DFT results

## CrCoP (No. 62)
DFT-HSE06 results
mean density of states in a window of roughly ±0.4 eV centred on EF: 0.219 states/eV per atom
spin polarization around the Fermi energy: -19.11 %
largest on-site spin moment: 2.946 Bohr magnetons

## Hf₅Mo₅Ge₆ (No. 150), neutral V_Mo (14-fold site), 32-atom supercell
DFT-HSE06 results
mean density of states in a window of roughly ±0.4 eV centred on EF: 0.452 states/eV per atom

## Mo₂BC (No. 63), N_C, 1-in-8 replacement
r2SCAN+rVV10 results
mean density of states in a window of roughly ±0.4 eV centred on EF: 0.378 states/eV per atom

## HfTiSe3Te (Pm)
optB88-vdW results
mean density of states in a window of roughly ±0.4 eV centred on EF: 0.321 states/eV per atom

## Sr2Zn4AlSn3 (C222), Ga substituting for Zn (site 2 of 3), 1 in 12
DFT-r2SCAN results
mean density of states in a window of roughly ±0.4 eV centred on EF: 0.224 states/eV per atom

## ordered PtS₀.₂Se₀.₈Te (No. 156), neutral V_Se (site 2 of 4), 45-atom supercell
DFT-HSE06 results
mean density of states in a window of roughly ±0.4 eV centred on EF: 0.236 states/eV per atom

## ordered W₁.₅Mo₁.₅Pt (No. 115)
MS1 results
mean density of states in a window of roughly ±0.4 eV centred on EF: 0.771 states/eV per atom

## Y₆As₂PS₃ (No. 2), neutral V_Y (next to 3 As and 3 S), 36-atom supercell
HSE12s results
mean density of states in a window of roughly ±0.4 eV centred on EF: 0.236 states/eV per atom

## ScZrPd₄Ga₂ (No. 187)
DFT-r2SCAN results
mean density of states in a window of roughly ±0.4 eV centred on EF: 0.536 states/eV per atom

## Pt₅SnP (No. 123), neutral V_Pt (12-fold site), 28-atom supercell
DFT-HSE06 results
mean density of states in a window of roughly ±0.4 eV centred on EF: 0.258 states/eV per atom

## SrCaPtAl (No. 160), Au_Pt, x_Au = 25%
DFT-PBEsol results
mean density of states in a window of roughly ±0.4 eV centred on EF: 0.789 states/eV per atom

## ordered Hf₀.₅Ti₀.₅As₀.₅P₀.₅ (No. 186), Te_P, 1-in-8 replacement
AM05 results
mean density of states in a window of roughly ±0.4 eV centred on EF: 0.379 states/eV per atom